Computed values

When VFe2Al (space group No. 139) (on the lattice of MnFe2Al) is calculated with PET-OMat-S (machine-learned potential), the shear modulus (Hill average) is 138.2 GPa, the Young's modulus (Hill average) is 343.8 GPa, the elastic constant C11 is 406.9 GPa, the elastic constant C12 is 134.4 GPa, the elastic constant C13 is 129.9 GPa and the elastic constant C33 is 412.6 GPa.

When ordered WGe0.75Si1.25 (space group No. 8) is calculated with PET-MAD-S 1.6 (machine-learned potential), the shear modulus (Hill average) is 158.4 GPa and the Young's modulus (Hill average) is 372.6 GPa.

When WTeO6 (space group No. 99) is calculated with PBEsol, the shear modulus (Hill average) is 121.0 GPa, the Young's modulus (Hill average) is 302.7 GPa, the elastic constant C11 is 375.7 GPa, the elastic constant C12 is 221.3 GPa, the elastic constant C13 is 55.79 GPa and the elastic constant C33 is 419.4 GPa.

We ran PET-OMAD-S (machine-learned potential) on Ta2MoO8 (space group Cmmm) and found that its shear modulus (Hill average) is 73.07 GPa and its Young's modulus (Hill average) is 197.4 GPa.

We ran PET-OMAD-S (machine-learned potential) on ordered Y3Sc0.5Ga0.5N4 (space group No. 12) and found that its shear modulus (Hill average) is 99.45 GPa and its Young's modulus (Hill average) is 249.0 GPa.

When In3As2Sb (space group No. 6) is calculated with MACE-MPA-0+D3(BJ) (machine-learned potential), the shear modulus (Hill average) is 17.67 GPa, the Young's modulus (Hill average) is 47.48 GPa, the Poisson's ratio (Hill average) is 0.343, the Vickers hardness (empirical estimate) is 2.668 GPa, the longitudinal speed of sound in a polycrystal is 3.647 km/s and the transverse speed of sound in a polycrystal is 1.782 km/s.

We ran MACE-MPA-0 (machine-learned potential) on La2RuAlO6 (space group Fm-3m) and found that its shear modulus (Hill average) is 60.39 GPa, its Young's modulus (Hill average) is 164.0 GPa, its elastic constant C11 is 321.2 GPa, its elastic constant C12 is 127.4 GPa and its elastic constant C44 is 43.57 GPa.

When GdLaO3 (space group P3m1) is calculated with SevenNet-0 (machine-learned potential), the shear modulus (Hill average) is 28.60 GPa, the Young's modulus (Hill average) is 79.33 GPa, the elastic constant C11 is 190.7 GPa, the elastic constant C12 is 124.9 GPa, the elastic constant C13 is 78.57 GPa and the elastic constant C33 is 140.6 GPa.

We ran PBEsol on wurtzite AlSb (space group No. 186) and found that its shear modulus (Hill average) is 28.55 GPa, its Young's modulus (Hill average) is 72.83 GPa, its elastic constant C11 is 96.15 GPa, its elastic constant C12 is 37.26 GPa and its elastic constant C13 is 27.30 GPa. When AlSb (F-43m) is measured, the Young's modulus is 83 GPa (polycrystal, 298 K). When AlSb (zincblende, F-43m) is measured, the shear modulus is 31.1 GPa (isotropic polycrystal average).

We ran PBE on ilmenite ZnSnO3 and found that its shear modulus (Hill average) is 34.19 GPa, its Young's modulus (Hill average) is 94.96 GPa, its elastic constant C11 is 264.5 GPa, its elastic constant C12 is 130.1 GPa and its elastic constant C13 is 81.87 GPa.

We ran PET-OMAD-S (machine-learned potential) on Au6SnGe (space group Pmm2) and found that its shear modulus (Hill average) is 18.92 GPa, its Young's modulus (Hill average) is 54.05 GPa, its Poisson's ratio (Hill average) is 0.428, its longitudinal speed of sound in a polycrystal is 3.070 km/s, its transverse speed of sound in a polycrystal is 1.087 km/s and its elastic Debye temperature is 140.8 K.

We ran MACE-MPA-0 (machine-learned potential) on CsSnClI2 (space group P4/mmm) and found that its shear modulus (Hill average) is 8.66 GPa, its Young's modulus (Hill average) is 22.40 GPa, its elastic constant C11 is 39.20 GPa, its elastic constant C12 is 5.71 GPa, its elastic constant C13 is 7.99 GPa and its elastic constant C33 is 40.82 GPa.

We ran PET-OMAD-S (machine-learned potential) on V2C (space group P-3m1) and found that its shear modulus (Hill average) is 87.10 GPa, its Young's modulus (Hill average) is 230.6 GPa, its elastic constant C11 is 426.9 GPa, its elastic constant C12 is 115.0 GPa, its elastic constant C13 is 113.9 GPa and its elastic constant C33 is 421.6 GPa.

We ran revPBE on HgO (space group F-43m) and found that its shear modulus (Hill average) is 3.80 GPa, its Young's modulus (Hill average) is 11.24 GPa, its elastic constant C44 is 7.54 GPa, its transverse speed of sound in a polycrystal is 0.629 km/s and its elastic Debye temperature is 80.64 K.

When WO3 (space group Pm-3m) is calculated with PBE, the shear modulus (Hill average) is 125.9 GPa, the Young's modulus (Hill average) is 319.9 GPa, the elastic constant C11 is 609.0 GPa, the elastic constant C12 is 43.83 GPa and the elastic constant C44 is 68.18 GPa.

When InGaSb2 (space group P3m1) is calculated with SevenNet-l3i5+D3(BJ) (machine-learned potential), the shear modulus (Hill average) is 13.54 GPa, the Young's modulus (Hill average) is 36.48 GPa, the elastic constant C11 is 59.11 GPa, the elastic constant C12 is 31.47 GPa, the elastic constant C13 is 28.01 GPa and the elastic constant C33 is 64.86 GPa.